Simulation summary

Ta2BaLi2O7 (space group I4/mmm), neutral vacancy on the Ta sublattice (V_Ta), 24-atom supercell by rSCAN -> total magnetization of the cell 5 μ_B, largest single-site spin moment (m_max) 0.946 μ_B